{"formula": "TlPa₂S₅", "sg": "I4/mcm", "xc": "r2SCAN+rVV10", "other spins edge below the valence band top [eV]": 0.63, "other spins edge above the conduction band bottom [eV]": 0.05}
{"formula": "CaMgMo2O8", "sg": "I-4m2", "xc": "r²SCAN", "electron mass (in the ab plane) [m_e]": 1.6, "electron mass (along c) [m_e]": 1.3}